First-principles data

compound; symmetry; theory; result
MnHfCl₆ (manganese hafnium chloride); P-31c; r²SCAN+U+rVV10; "shear modulus 10 GPa; Young modulus 24 GPa"
CaCdSn2As4; I-4; r²SCAN+rVV10; "density ρ 4.82 g/cc; energy above the convex hull of competing phases 109 meV/atom; cohesion energy 3.19 eV/atom"
Ca₂MnTiO₆ (calcium manganese titanium oxide); P2₁/c; r²SCAN+U; "density ρ 4.32 g/cc; energy above the convex hull of competing phases -7 meV/atom"
Hg3Bi4Sb2; P-1; r²SCAN+rVV10; "shear modulus 10 GPa; Young modulus 27 GPa"